Crystal	Space group	System	Functional	Remark	Result
Ni2Ir3La	P6/mmm	-	N12-SX	-	density of electronic states g(E) within roughly 0.2 eV on either side of the Fermi level 0.492 states/eV per atom
CdSr4S5	I4/m	-	DFT (PBEsol)	-	effective mass of electrons 0.33 m_e
MoCa2O5	I4mm	-	GW (G0W0 from HSE06)	-	theoretical smallest valence-to-conduction band gap at the same k-point 5.451 eV
TiRu4W3	I4/mmm	-	PET-OMat-S (machine-learned potential)	-	elastic constant C44 95.75 GPa; ν_VRH 0.361; longitudinal sound velocity v_l (polycrystalline) 5.184 km/s; transverse sound velocity v_t of the polycrystalline aggregate 2.414 km/s; Debye temperature from elastic constants 328.1 K
HgLaSbS	R-3m	(0001) in-plane biaxial strain of -2.4%	hybrid DFT (HSE06)	-	theoretical smallest valence-to-conduction band gap at the same k-point 0.239 eV
Nb2Fe3Sn2	R3m	-	mBJ	-	theoretical bandgap 0.74 eV
Au4SnSb	P4mm	-	DFT (PBEsol)	-	softest optical mode frequency at q = 0 (negative if unstable) 33.83 cm⁻¹
TaNb2Ni2Al7	Cm	-	BEEF-vdW	-	formation energy per atom -0.29 eV atom⁻¹
Ag2HgSnSe4	Pmn21	-	DFT (r2SCAN)	-	formation energy per atom -0.29 eV atom⁻¹
SnHf3Si	Cmmm	-	PET-OMat-S (machine-learned potential)	-	softest optical mode frequency at q = 0 (negative if unstable) 81.68 cm⁻¹
K2NiF4-type NiLa2O4	-	-	hybrid DFT (HSE06)	-	magnetization M 0.00 μB per atom
Ca3Sc3Si2TaO14	P321	-	DFT (r2SCAN)	doubtful	effective mass of electrons 4.77 m_e